Simulation summary

GeSSe (P3m1), -0.5% strain applied along the [0001] axis / r2SCAN+D3(BJ) / average strain perpendicular to the loading direction 0.038 %
L11 PtCu (R-3m), +4.5% uniaxial strain along [0001] / PBEsol / average strain perpendicular to the loading direction -1.062 %
hexagonal indium nitride, +0.5% strain applied along the [0001] axis / PBEsol / average strain perpendicular to the loading direction -0.130 %
kotulskite (PdTe) (P63/mmc), -2.4% uniaxial strain along [0001] / PBEsol / average strain perpendicular to the loading direction 0.781 %
nickeline (NiAs) (P63/mmc), +1.5% uniaxial strain along [0001] / PBEsol / average strain perpendicular to the loading direction -0.471 %
ordered Sn0.5Ge0.25Si0.25 (P-4m2), +3% strain applied along the [001] axis / r²SCAN / average strain perpendicular to the loading direction -0.827 %
Sc2InN3 (I4/mmm), +2.4% uniaxial strain along [001] / PBEsol / average strain perpendicular to the loading direction -0.560 %
potassium tetrabromopalladate(II) (P4/mmm), +1% strain applied along the [001] axis / r²SCAN / average strain perpendicular to the loading direction -0.191 %
B2AsSb (R3m), +1.5% strain applied along the [0001] axis / PBEsol / average strain perpendicular to the loading direction -0.176 %
C11b TaNi2, +1% strain applied along the [110] axis / PBEsol / average strain perpendicular to the loading direction -0.225 %
Al3AsSb2 (P3m1), -3% strain applied along the [0001] axis / PBEsol / average strain perpendicular to the loading direction 0.729 %
HfSiC2 (R3m), +2% uniaxial strain along [0001] / r²SCAN / average strain perpendicular to the loading direction -0.468 %
ordered Ga0.5Al0.5N (P4/mmm), -3% strain applied along the [001] axis / PBEsol / average strain perpendicular to the loading direction 1.008 %
wurtzite aluminum nitride (P63mc), +2% strain applied along the [11-20] axis / PBEsol / average strain perpendicular to the loading direction -0.527 %
ordered In0.5Ga0.5N (P-4m2), -2.4% strain applied along the [001] axis / PBEsol / average strain perpendicular to the loading direction 0.973 %
BaAlSiH (P3m1), -2.4% uniaxial strain along [0001] / PBEsol / average strain perpendicular to the loading direction 0.412 %
CaZn2P2 (P-3m1), -1% strain applied along the [0001] axis / PBEsol / average strain perpendicular to the loading direction 0.184 %
SiC (P3m1), +2% uniaxial strain along [1-100] / PBEsol / average strain perpendicular to the loading direction -0.266 %
strontium carbide-I, -2% strain applied along the [110] axis / r²SCAN / average strain perpendicular to the loading direction 0.257 %
SrMg2N2 (P-3m1), -0.8% strain applied along the [11-20] axis / PBEsol / average strain perpendicular to the loading direction 0.183 %
ScGaAl2N4 (P4mm), +2% strain applied along the [001] axis / PBEsol / average strain perpendicular to the loading direction -0.538 %
hcp cadmium, +0.8% strain applied along the [0001] axis / PBEsol / average strain perpendicular to the loading direction -0.078 %
InAl2BN4 (P-42m), -1% strain applied along the [001] axis / PBEsol / average strain perpendicular to the loading direction 0.329 %
TiSiC2 (R3m), -1% uniaxial strain along [1-100] / PBEsol / average strain perpendicular to the loading direction 0.243 %
alpha-germanium telluride (R3m), -2% strain applied along the [1-100] axis / r²SCAN / average strain perpendicular to the loading direction 0.774 %
α-magnesium hydride (P42/mnm), -0.5% strain applied along the [110] axis / PBEsol (remark: doubtful) / average strain perpendicular to the loading direction 0.061 %
ordered Mg0.5Cd0.5S (P3m1), -1.5% strain applied along the [0001] axis / PBEsol / average strain perpendicular to the loading direction 0.494 %
hcp silver (P63/mmc), +2% strain applied along the [1-100] axis / PBEsol / average strain perpendicular to the loading direction -0.695 %
shandite-type Ni3Sn2S2 (R-3m), +2.4% strain applied along the [0001] axis / PBEsol / average strain perpendicular to the loading direction -0.765 %
silver aluminum sulfide (P3m1), +0.75% strain applied along the [0001] axis / PBEsol / average strain perpendicular to the loading direction -0.228 %
α-tantalum hemicarbide (P-3m1), +1% strain applied along the [0001] axis / PBEsol / average strain perpendicular to the loading direction -0.223 %